First-principles data

Ca2Y2HfSi3O13 (P-1) by DFT-HSE06 => calculated least direct gap 6.70 eV
Na6Mg3Ge4Se12 (P2) by the study of doping limits (r2SCAN, against HSE06's band edges) => p-type doping limit above the valence-band top 1.08 eV, n-type doping limit below the conduction-band bottom 1.47 eV, lower doping limit 1.08 eV
Na6O(SO4)2 (Fm-3m) by DFT-HSE06 => calculated band gap 4.77 eV
sinhalite (MgAlBO4) by DFT-HSE06 => formation energy -2.90 eV per atom
Tl2Ag7Zn16Al7Te32 (P-42m) by DFT-HSE06 => magnetic moment 0.00 μB per atom
RuIr2Zn9 (I4/mmm), (116) surface plane by DFT-r2SCAN => surface energy 1.46 J/m²
Ra2BaLaPd4 (P2_1/m) by DFT-r2SCAN => bulk modulus 32 GPa
Cd2TiGeO6 (P2_1/c) by DFT-HSE06 => calculated band gap 3.60 eV